{"formula": "fcc Cu(100) with one adsorbed N atom per cell", "case": "102 Å² surface cell", "xc": "DFT-r2SCAN", "mean Cu-N bond length between added atoms and the substrate [Å]": 1.96}